Q: What does hybrid DFT (HSE06) give for MnFe4Al3 [P4/mmm] (remark: doubtful: it relaxed to a cell whose proportions differ from the given one's by over 8%)?
A: The lowest Γ-point phonon frequency excluding acoustic modes (imaginary reported as negative) is 94.28 1/cm.